Computed values

PBE+D3(BJ) predicts that Si6C5Ge (Pmm2, orthorhombic) has a density of states within about 0.4 eV of the Fermi level of 0.081 states/eV per atom. DFT (PBEsol) gives Cu-site Zn (site 1 of 2) in famatinite-type Cu3AsSe4 (on 1 of 12 sublattice sites) a density of states within about 0.4 eV of the Fermi level of 0.388 states/eV per atom.